Simulation summary

slab model of the orthorhombic Pca21 ZrO2 (001) surface (free-standing, 5 cation layers), polar axis along c, clean surfaces, labeled by the as-cut polarization | r2SCAN+rVV10 (remark: not checked against measurements; the film left that phase as it relaxed, and what it became depends on the search) | excess energy per surface area (mean of both faces, relative to the crystal): 1.812 J/m² | energy relative to the bulk monoclinic (P21/c) phase: 638.4 meV per cation | vacuum level at the polarization's positive face minus that at its negative face: -0.04 eV